DFT results

* PdGeSe4 (P-1): HSE06+D3(BJ) N(E) within ~0.4 eV of EF 0.157 states/eV per atom
* TiHf2Te6, V(Te)⁰ defect (next to 3 Hf) in a sheet, cell size N_atoms = 27: SOGGA N(E) within ~0.4 eV of EF 0.527 states/eV per atom
* PtSc6Se5 (C2/m): r2SCAN+SOC N(E) within ~0.4 eV of EF 0.432 states/eV per atom
* U2PN2 (I4/mmm): DFT (PBEsol) N(E) within ~0.4 eV of EF 1.501 states/eV per atom, DOS spin polarization near EF 60.84 %, elastic stiffness constant C11 288.4 GPa, elastic stiffness constant C12 71.43 GPa, elastic stiffness constant C13 36.38 GPa, elastic stiffness constant C33 82.27 GPa
* ordered ScP0.5Sb0.5 (P4/mmm): mBEEF N(E) within ~0.4 eV of EF 0.125 states/eV per atom
* C15 Co2Nb (Fd-3m), W(Nb) defect, 1 out of 8: SCAN N(E) within ~0.4 eV of EF 1.424 states/eV per atom
* PtMgAs (F-43m), V(Mg)⁰ defect, cell size N_atoms = 48: DFT (PBEsol) N(E) within ~0.4 eV of EF 0.409 states/eV per atom
* Ca2Pd3Ag (P63/mmc), neutral Ag vacancy, 36-atom cell: DFT (PBEsol) N(E) within ~0.4 eV of EF 0.412 states/eV per atom